Calculated properties

Task: estimate the r2SCAN+U result for Bi$_{4}$TaV$_{3}$O$_{16}$ [C2].
Answer: ΔE$_{f}$ -2.15 eV atom⁻¹

Task: estimate the HSE06 result for Na3BSe3 [C2/c].
Answer: ΔE$_{f}$ -0.89 eV atom⁻¹